{"compound": "amorphous InGaZnO₄ with a low mass density of 4.75 g cm⁻³", "system": "Ga atom (with a share of the trapped electrons; neighbours O at 1.82, 1.91 and 2.03 Å; nearest metal Zn at 2.49 Å; 2.35 Å from the defect) at an O vacancy (charge 0; the missing O was bonded to 2 Ga and 1 Zn; nearest metals Ga at 2.1 Å, Ga at 2.4 Å, Zn at 2.6 Å, In at 3.6 Å and In at 3.6 Å)", "method": "r²SCAN", "remark": "not checked against measurements; a learned potential made the glass; with the core hole its sign may differ", "ΔEB(Ga 1s, initial state) with respect to the pristine-film Ga average [eV]": 0.47, "Ga 1s binding energy shift in the initial-state approximation, relative to the same atom without the defect [eV]": 0.21}
{"compound": "amorphous In-Ga-Zn oxide (In:Ga:Zn = 1:3:2)", "system": "Ga atom (bonded to 4 O; 3.10 Å from the defect) at an O vacancy holding one H (charge +1; as H on metal; the missing O was bonded to 1 In, 1 Ga and 1 Zn; nearest metals Zn at 1.7 Å, Ga at 2.0 Å, In at 2.6 Å, Ga at 3.1 Å and Ga at 3.2 Å)", "method": "r²SCAN", "remark": "not checked against measurements; a learned potential made the glass; without the cell's charged background, about 0.2 eV higher per unit of positive charge; with the core hole its sign may differ", "ΔEB(Ga 1s, initial state) with respect to the pristine-film Ga average [eV]": 0.28, "Ga 1s binding energy shift in the initial-state approximation, relative to the same atom without the defect [eV]": 0.12}
{"compound": "amorphous Ga2O3", "system": "Ga atom (neighbours O at 1.86, 1.88, 1.89, 1.93 and 2.06 Å; nearest metal Ga at 2.88 Å), defect-free, quenched sample 2", "method": "r²SCAN", "remark": "not checked against measurements; a learned potential made the glass", "ΔEB(Ga 1s, initial state) with respect to the pristine-film Ga average [eV]": -0.19}
{"compound": "a-InGaZnO (In:Ga:Zn = 1:3:6)", "system": "Ga atom (bonded to 4 O; 2.73 Å from the defect) (the lower in shift of 2 such) at an O vacancy holding two H (charge +2; as one H on metal and a hydroxyl; the missing O was bonded to 1 Ga and 3 Zn; nearest metals Ga at 1.7 Å, Zn at 2.0 Å, Zn at 2.1 Å, Zn at 2.4 Å and Ga at 3.3 Å)", "method": "r²SCAN", "remark": "not checked against measurements; a learned potential made the glass; includes a lasting rearrangement of the glass; without the cell's charged background, about 0.2 eV higher per unit of positive charge; with the core hole its sign may differ", "ΔEB(Ga 1s, initial state) with respect to the pristine-film Ga average [eV]": -0.02, "Ga 1s binding energy shift in the initial-state approximation, relative to the same atom without the defect [eV]": 0.14}
{"compound": "amorphous In-Ga oxide (In:Ga = 1:1)", "system": "Ga atom (bonded to 4 O; 3.94 Å from the defect) at an O vacancy (charge 0; the missing O was bonded to 2 In and 1 Ga; nearest metals In at 1.6 Å, In at 1.8 Å, Ga at 2.2 Å, Ga at 3.6 Å and Ga at 3.7 Å)", "method": "r²SCAN", "remark": "not checked against measurements; a learned potential made the glass; with the core hole its sign may differ", "ΔEB(Ga 1s, initial state) with respect to the pristine-film Ga average [eV]": -0.09, "Ga 1s binding energy shift in the initial-state approximation, relative to the same atom without the defect [eV]": -0.07}
{"compound": "amorphous In-Ga-Zn oxide (In:Ga:Zn = 2:3:1)", "system": "Ga atom (bonded to 5 O; 3.80 Å from the defect) at interstitial H (charge -1; as H on metal; nearest metals Zn at 1.6 Å, Ga at 2.6 Å, Ga at 2.7 Å, Ga at 3.1 Å and Ga at 3.1 Å)", "method": "r²SCAN", "remark": "not checked against measurements; a learned potential made the glass; usually not the lowest form at this charge; without the cell's charged background, about 0.2 eV higher per unit of positive charge; with the core hole its sign may differ", "ΔEB(Ga 1s, initial state) with respect to the pristine-film Ga average [eV]": -0.17, "Ga 1s binding energy shift in the initial-state approximation, relative to the same atom without the defect [eV]": -0.19}
{"compound": "amorphous In-Ga-O with In:Ga = 1:2", "system": "Ga atom (bonded to 4 O; 2.63 Å from the defect) at an O vacancy holding two H (charge 0; as two H on metals; the missing O was bonded to 1 In and 2 Ga; nearest metals Ga at 1.9 Å, In at 2.4 Å, In at 3.1 Å, Ga at 3.3 Å and Ga at 3.4 Å)", "method": "r²SCAN", "remark": "not checked against measurements; a learned potential made the glass; includes a lasting rearrangement of the glass; with the core hole its sign may differ", "ΔEB(Ga 1s, initial state) with respect to the pristine-film Ga average [eV]": 0.15, "Ga 1s binding energy shift in the initial-state approximation, relative to the same atom without the defect [eV]": -0.12}
{"compound": "a-InGaZnO (In:Ga:Zn = 4:2:3)", "system": "Ga atom (bonded to 6 O; to 5 O without the defect; 3.86 Å from the defect) at interstitial H (charge -1; as H on metal; nearest metals Zn at 1.6 Å, Zn at 2.0 Å, Ga at 2.5 Å, In at 3.2 Å and In at 3.2 Å)", "method": "r²SCAN", "remark": "not checked against measurements; a learned potential made the glass; usually not the lowest form at this charge; without the cell's charged background, about 0.2 eV higher per unit of positive charge; with the core hole its sign may differ", "ΔEB(Ga 1s, initial state) with respect to the pristine-film Ga average [eV]": 0.16, "Ga 1s binding energy shift in the initial-state approximation, relative to the same atom without the defect [eV]": -0.10}
{"compound": "amorphous In-Ga-O with In:Ga = 2:1", "system": "Ga atom (bonded to 5 O; 3.33 Å from the defect) at an O vacancy holding one H (charge +1; as H on metal; the missing O was bonded to 2 In and 1 Ga; nearest metals In at 1.9 Å, In at 2.1 Å, Ga at 2.6 Å, Ga at 3.1 Å and Ga at 3.3 Å)", "method": "r²SCAN", "remark": "not checked against measurements; a learned potential made the glass; without the cell's charged background, about 0.2 eV higher per unit of positive charge; with the core hole its sign may differ", "ΔEB(Ga 1s, initial state) with respect to the pristine-film Ga average [eV]": -0.07, "Ga 1s binding energy shift in the initial-state approximation, relative to the same atom without the defect [eV]": -0.05}
{"compound": "amorphous In-Ga-O with In:Ga = 1:5", "system": "Ga atom (neighbours O at 1.85, 1.86, 1.88 and 1.90 Å; nearest metal Ga at 2.77 Å; 3.15 Å from the defect) at an O vacancy (charge +2; the missing O was bonded to 3 Ga; nearest metals Ga at 2.1 Å, Ga at 2.6 Å, Ga at 2.7 Å, Ga at 3.1 Å and Ga at 3.4 Å)", "method": "r²SCAN", "remark": "not checked against measurements; a learned potential made the glass; includes a lasting rearrangement of the glass; without the cell's charged background, about 0.2 eV higher per unit of positive charge; with the core hole its sign may differ", "ΔEB(Ga 1s, initial state) with respect to the pristine-film Ga average [eV]": 0.56, "Ga 1s binding energy shift in the initial-state approximation, relative to the same atom without the defect [eV]": 0.29}
{"compound": "amorphous Ga-Zn-O with Ga:Zn = 2:1", "system": "Ga atom (bonded to 4 O; 3.14 Å from the defect) at an O vacancy holding two H (charge +2; as one H on metal and a hydroxyl; the missing O was bonded to 3 Ga; nearest metals Ga at 1.6 Å, Ga at 2.0 Å, Ga at 2.7 Å, Ga at 3.4 Å and Ga at 3.4 Å)", "method": "r²SCAN", "remark": "not checked against measurements; a learned potential made the glass; includes a lasting rearrangement of the glass; without the cell's charged background, about 0.2 eV higher per unit of positive charge; with the core hole its sign may differ", "ΔEB(Ga 1s, initial state) with respect to the pristine-film Ga average [eV]": 0.12, "Ga 1s binding energy shift in the initial-state approximation, relative to the same atom without the defect [eV]": 0.16}
{"compound": "a-InGaZnO (In:Ga:Zn = 1:4:1)", "system": "Ga atom (neighbours O at 1.83, 1.83, 1.85 and 1.91 Å; nearest metal In at 3.00 Å; 2.47 Å from the defect) at interstitial H (charge +1; as a hydroxyl; nearest metals Ga at 2.3 Å, Zn at 2.5 Å, Ga at 2.5 Å, Ga at 2.5 Å and Zn at 2.8 Å)", "method": "r²SCAN", "remark": "not checked against measurements; a learned potential made the glass; without the cell's charged background, about 0.2 eV higher per unit of positive charge; with the core hole its sign may differ", "ΔEB(Ga 1s, initial state) with respect to the pristine-film Ga average [eV]": 0.00, "Ga 1s binding energy shift in the initial-state approximation, relative to the same atom without the defect [eV]": 0.39}
{"compound": "a-InGaZnO (In:Ga:Zn = 1:1:4)", "system": "Ga atom (bonded to 4 O; 2.38 Å from the defect) at an O vacancy (charge +2; the missing O was bonded to 2 In, 1 Ga and 1 Zn; nearest metals In at 1.9 Å, Zn at 2.0 Å, Ga at 2.4 Å, In at 2.6 Å and Zn at 3.2 Å)", "method": "r²SCAN", "remark": "not checked against measurements; a learned potential made the glass; without the cell's charged background, about 0.2 eV higher per unit of positive charge; with the core hole its sign may differ", "ΔEB(Ga 1s, initial state) with respect to the pristine-film Ga average [eV]": 0.04, "Ga 1s binding energy shift in the initial-state approximation, relative to the same atom without the defect [eV]": -0.23}
{"compound": "a-InGaZnO (In:Ga:Zn = 2:2:1)", "system": "Ga atom (bonded to 4 O; 3.35 Å from the defect) at interstitial H (charge -1; as a hydroxyl; nearest metals Ga at 2.7 Å, Zn at 2.7 Å, In at 2.9 Å, In at 2.9 Å and In at 3.1 Å)", "method": "r²SCAN", "remark": "not checked against measurements; a learned potential made the glass; metals trap two of the electrons, and in HSE06 such forms are almost never as stable as charge +1; without the cell's charged background, about 0.2 eV higher per unit of positive charge; with the core hole its sign may differ", "ΔEB(Ga 1s, initial state) with respect to the pristine-film Ga average [eV]": -0.19, "Ga 1s binding energy shift in the initial-state approximation, relative to the same atom without the defect [eV]": -0.01}
{"compound": "a-InGaZnO (In:Ga:Zn = 3:2:1)", "system": "Ga atom (bonded to 4 O; 3.42 Å from the defect) at interstitial H (charge -1; as H on metal; nearest metals Zn at 1.8 Å, In at 1.9 Å, Ga at 2.9 Å, Zn at 3.1 Å and In at 3.1 Å)", "method": "r²SCAN", "remark": "not checked against measurements; a learned potential made the glass; usually not the lowest form at this charge; without the cell's charged background, about 0.2 eV higher per unit of positive charge; with the core hole its sign may differ", "ΔEB(Ga 1s, initial state) with respect to the pristine-film Ga average [eV]": -0.11, "Ga 1s binding energy shift in the initial-state approximation, relative to the same atom without the defect [eV]": -0.24}
{"compound": "a-InGaZnO (In:Ga:Zn = 2:1:2)", "system": "Ga atom (bonded to 5 O; 3.25 Å from the defect) at an O vacancy holding one H (charge +1; as H on metal; the missing O was bonded to 1 In and 2 Ga; nearest metals Ga at 2.1 Å, Ga at 2.4 Å, In at 2.7 Å, Zn at 3.2 Å and Zn at 3.2 Å)", "method": "r²SCAN", "remark": "not checked against measurements; a learned potential made the glass; without the cell's charged background, about 0.2 eV higher per unit of positive charge; with the core hole its sign may differ", "ΔEB(Ga 1s, initial state) with respect to the pristine-film Ga average [eV]": 0.10, "Ga 1s binding energy shift in the initial-state approximation, relative to the same atom without the defect [eV]": 0.03}